α-cristobalite SiO2(101) with 4.9 single silanols per nm², reaction O-BCl2* + NH3 → O-BCl(NH2)* + HCl (co-reactant's ligand exchange; following O-H* + BCl3 → O-BCl2* + HCl; the grafted B is bonded to one O of the surface), 1.63 nm² cell
functional: r2SCAN+rVV10
ZPE correction to the activation barrier, relative to the adsorbed state: -0.07 eV
difference in zero-point energy between the transition state and the separated reactants: 0.11 eV
ΔZPE_ads before reaction: 0.19 eV

2×1-reconstructed Si(001), otherwise H-terminated, reaction SiHCl* → Si* + HCl(g) (elimination from an adsorbed fragment; the group's Cl leaves with one of its own H atoms) bridging the two atoms of one dimer (Si and Si), in-plane supercell area 2.36 nm²
functional: r2SCAN+rVV10
zero-point energy correction to the activation energy: -0.12 eV
ΔE_ZPE of the reaction, with the products at infinite separation: -0.08 eV